{"formula": "bare W(110) surface", "case": "reaction Mo(cht)(CO)3 → C10H7MoO3* + H* (by C-H scission; Mo(cht)(CO)3 = tricarbonyl(cycloheptatriene)molybdenum) at a full inhibitor layer of acetylacetone (enol) (bound by Hacac → C5H7O2* + ½ H2; 2.7 per nm²), less one molecule per cell,, 1.48 nm² cell", "xc": "r²SCAN+rVV10", "length of the reacting C–H bond in the transition-state structure [Å]": 1.52, "length of the reacting H–W bond in the transition-state structure [Å]": 1.84, "length of the reacting C–W bond in the transition-state structure [Å]": 2.23}
{"formula": "interstitial H at the interface between SiO2 and Si0.75Ge0.25(001) strained to the Si lattice", "case": "8.3 Å into the Si0.75Ge0.25 from interface 1, bonded to 1 Ge + 1 Si at charge +1, bonded to 1 Si at charge -1", "xc": "HISS", "remark": "one site in one model; the same calculation in HSE06 missed its lab check", "effective correlation energy U_eff at charge state 0 [eV]": -0.38}
{"formula": "bare Cu(111) surface", "case": "tetrakis(dimethylamido)hafnium adsorbed on a full inhibitor layer of acetic acid (bound by AcOH → C2H3O2* + ½ H2; 6.7 per nm²), less one molecule per cell,, 1.48 nm² cell, gas at 10 Pa", "xc": "transition-state theory on optB88-vdW//r²SCAN+rVV10", "remark": "not checked against measurements; with estimated vibrations", "log10 θ_mol,eq (fractional, non-reactive) at 250 °C": -6.7}
{"formula": "the gas-phase abstraction ZnCl2 + SiCl3 → ZnCl + SiCl4", "xc": "PW6B95-D3(BJ)//ωB97X-D3(BJ)", "enthalpy of reaction at 298 K [kJ/mol]": -29.0}
{"formula": "Cl on O's site in amorphous In-Ga-Zn oxide (In:Ga:Zn = 1:2:1)", "case": "at an O site originally bonded to Ga at 1.85 Å, Zn at 1.94 Å, In at 2.27 Å", "xc": "r2SCAN meta-GGA", "remark": "a learned potential made the glass; not checked against measurements; one site in one model", "O vacancy filling energy relative to ½Cl2 (q = 0 empty, q = +1 filled, EF at the CBM, negative if exothermic) [eV]": -2.63, "O vacancy filling energy relative to ½Cl2 (q = +2 empty, q = +1 filled, EF at the CBM, negative if exothermic) [eV]": -3.37}
{"formula": "ZrAl3 (zirconium trialuminide)", "sg": "I4/mmm, No. 139", "case": "(103)-oriented surface, outer planes as cut: Al/Al/Al/Zr at depths of 0.0/0.4/0.8/1.2 Å, axes: 4.0 × 4.0 × 17.3 Å", "xc": "RPBE//rev-vdW-DF2", "remark": "not checked against measurements", "E_vac − EF [eV]": 4.2, "expt.": "ZrAl3 (phase not stated): work function 3.31 eV (1400 K, approximate)"}
{"formula": "a-In–Ga–Zn–O with cation ratio In:Ga:Zn = 3:1:2", "case": "O atom (neighbours Zn at 1.94 Å (which has 5 O), In at 2.12 Å (5 O), In at 2.31 Å (6 O), In at 2.33 Å (6 O)), defect-free, quenched sample 1, 1 eV broadening, energy scale calibrated to ZnO's measured peak", "xc": "r²SCAN with a full core hole", "remark": "such values missed their lab check; a learned potential made the glass", "photon energy at which the O K-edge absorption cross section first reaches 0.25 Mb [eV]": 531.75, "center of mass of the O K-edge XAS spectrum between 528 and 548 eV [eV]": 538.24, "position of the 1st of 2 absorption peaks at the O K edge [eV]": 533.3, "O K-edge NEXAFS peak energy (2nd peak out of 2) [eV]": 536.4}
{"formula": "amorphous In-Ga-Zn oxide (In:Ga:Zn = 5:1:6)", "case": "In atom (bonded to 5 O; to 6 O without the defect; 2.38 Å from the defect) at an O vacancy (charge +2; the missing O was bonded to 2 In and 1 Zn; nearest metals Zn at 2.1 Å, In at 2.4 Å, In at 2.4 Å, Zn at 3.0 Å and In at 3.3 Å)", "xc": "HSE06 on r²SCAN geometries", "remark": "such values missed their lab check, which had only other elements; a learned potential made the glass; includes a lasting rearrangement of the glass", "QCC C_Q for In-115 [MHz]": -310}
{"formula": "gas-phase reaction SiCl(CH3)3 + cyclo[NHSiH2NHSiH2] → Si(CH3)3(NHSiH2NHSiH2Cl)", "case": "second reactant: a molecular model of a silazane ring of two Si; surface modeled: silicon nitride", "xc": "ωB97X-D3(BJ)", "remark": "a structure keeps a stray imaginary mode", "separation between the Si and N atoms of the second reactant's reacting bond [Å]": 1.73, "MBO of the reacting Si–N bond in reactant 2": 1.05, "Hirshfeld partial charge on Si at the reaction site of the second reactant [e]": 0.42}
{"formula": "amorphous HfO2 surface with an OH density of 6.7 nm⁻²", "case": "reaction [C5H7O2]* + HfCp(NMe2)3 → NMe2* + [C5H7O2]Hf(C5H5)(NMe2)2* (HfCp(NMe2)3 = (cyclopentadienyl)tris(dimethylamido)hafnium) at a full inhibitor layer of acetylacetone (enol) (bound by Hacac + OH* → C5H7O2* + H2O; 3.3 per nm²), less one molecule per cell,, 1.19 nm² cell", "xc": "HSE06-D3(BJ)//r²SCAN+rVV10", "remark": "not checked against measurements; a higher saddle may lie on the way; from a constrained structure, not a true saddle; one patch of a glass that a learned potential made", "apparent activation energy relative to the separated reactants [eV]": 1.94, "activation energy Ea referenced to the adsorbed state [eV]": 2.74}
{"formula": "AlMe3 adsorbed on bare β-Ga2O3(010)", "case": "coverage 0.73 per nm², reacted: split into AlC2H6 (on Ga and O) and CH3 (on Ga), 1 Al-C bond opened", "xc": "rev-vdW-DF2//r²SCAN+rVV10", "remark": "not checked against measurements; counts from the monomer, though the vapour can be largely dimers; the surface is metastable, as it has a lower form; other products may be lower", "reactive adsorption energy from the gas (negative if exothermic) [eV]": -4.38}
{"formula": "STHs (O-O peroxide defect, q = +2) in a-In-Ga-O (In/Ga = 2/1)", "case": "mean over sites at the top of the valence band", "xc": "HSE06 hybrid DFT", "remark": "a learned potential made the glass; not checked against measurements, and a related check on crystals missed", "(2+/0) CTL below the CBM [eV]": 1.28, "(2+/0) CTL above the VBM [eV]": 1.16}
{"formula": "Rh", "sg": "Fm-3m", "case": "Si on Rh's site at the intrinsic stacking fault on (111)", "xc": "RPBE on r²SCAN geometries", "remark": "not checked against measurements", "segregation energy at the site closest to the fault plane (negative = bound) [eV]": -0.109}
{"formula": "elementary step Co(CH2CHCH2)(CO)3* → Co(CH2CHCH)(CO)3* + H* at the Co/Si-terminated (100) surface of CoSi", "xc": "RPBE//rev-vdW-DF2", "remark": "this method puts whole depositions too far uphill", "reaction energy relative to isolated adsorbed species, without coadsorbate interactions [eV]": -0.19}
{"formula": "gaseous AuMe(C2H4)", "case": "name: (ethylene)(methyl)gold", "xc": "ωB97M-V//ωB97X-D3(BJ)", "energy change of the cation on relaxation from the neutral geometry [eV]": -0.17}
{"formula": "Mo(N(CH3)2)4* → Mo(CH3NCH2)(N(CH3)2)3* + H* on Si-precovered Mo(110) (14.3 Si/nm²)", "case": "1.75 nm² cell", "xc": "harmonic transition-state theory on r²SCAN+rVV10//rev-vdW-DF2", "remark": "the same calculation in rev-vdW-DF2 missed its lab check on clean surfaces' barriers; an adsorbed state may be short-lived; the surface itself rearranges", "log10 of the reverse rate coefficient in s⁻¹ per surface site at 300 °C, for unit coverages of the reacting species": -3.6}